crystal; space group; case; method; remark; result
4H-SiC; -; diffusion of interstitial N, path: the lowest for long-range travel within one plane, charge 0; HSE06; "a rival form or path lies close; the supercell may bias an open shell's anisotropy; not checked against measurements"; "rate of change of the diffusion barrier with equibiaxial tensile strain in the (001) plane -39 meV/%; minimum strain derivative of the migration barrier over orientations, uniaxial stress along [100] (tensile strain positive) -78 meV/%; highest change in migration barrier per unit tensile strain over all orientations, uniaxial stress along [100] 107 meV/%"
HfSiO4; I41/amd; vacancy of O next to a vacancy of O, charge -3, spin 1/2, about C1 symmetry, nucleus: Hf with 6 O at 2.19 to 2.68 Å and 1 Hf at 3.06 Å, with the most spin; PBEsol on HSE06 geometries; -; integrated spin magnetization in the atom's Voronoi volume 0.400 electrons